Calculated properties

- La2YSb3 (space group C2/m): r²SCAN+rVV10 energy of formation -1.47 eV/atom
- K3Ce3HfSe8 (space group R-3m): r²SCAN+rVV10 mean Bader charge (K) 0.81 e, mean Bader charge (Ce) 1.81 e, mean Bader charge (Hf) 2.14 e, mean Bader charge (Se) -1.25 e
- monoclinic Bi3AsS3 (space group P21/m, no. 11): r²SCAN+rVV10 gap slope with pressure -144 meV/GPa, calculated gap slope with log volume 4.57 eV, calculated least direct gap slope with log volume 4.13 eV, hydrostatic bulk modulus 31.8 GPa
- monoclinic NpV2PoO8 (space group Cm, no. 8): r²SCAN+U volume 14.3 Å³/atom
- monoclinic WNi2Ir2 (space group C2/m, no. 12): r²SCAN wavelength (dip in reflectance) 520 nm, reflectance (dip in reflectance) 59 %
- langasite-type Pb3Mn3(TeO6)(PO4)2: r²SCAN+U shifted to the HSE06 gap refractive index at long wavelengths 1.89, electronic permittivity 3.57, refractive index at 589 nm 1.93, birefringence at long wavelengths 0.004, birefringence at 589 nm 0.005, Abbe number 32
- monoclinic Au4ZnSn (space group P2/m, no. 10): r²SCAN elastic constant (C44) 15.9 GPa, elastic constant (C55) 14.6 GPa, elastic constant (C66) 24.3 GPa, elastic constant (C15) 7.7 GPa, elastic constant (C25) 6.7 GPa, elastic constant (C35) -3.6 GPa
- triclinic C9H18B10 (space group P-1, no. 2): r²SCAN with spin–orbit coupling valence spin splitting 0.00 meV, valence spin splitting coefficient α 0.00 eV Å, conduction spin splitting 0.00 meV, conduction spin splitting coefficient α 0.00 eV Å
- monoclinic Hf2Se3 (space group C2/m, no. 12): r²SCAN mean Bader basin volume (Hf) 13.9 Å³, mean Bader basin volume (Se) 28.2 Å³
- orthorhombic Eu3FeO6 (space group Cmc21, no. 36): r²SCAN+U shifted to the HSE06 gap refractive index at 589 nm (along a) 2.16, refractive index at 589 nm (along b) 2.10, refractive index at 589 nm (along c) 2.19
- orthorhombic Na5InCl8 (space group Cmmm, no. 65): r²SCAN+rVV10 electron mass (along c) 0.90 m_e, electron mass (along a) 0.93 m_e, electron mass (along b) 1.5 m_e
- tetragonal Cu8Sn (space group I4/mmm, no. 139): r²SCAN mean Bader charge (Cu) -0.04 e, mean Bader charge (Sn) 0.30 e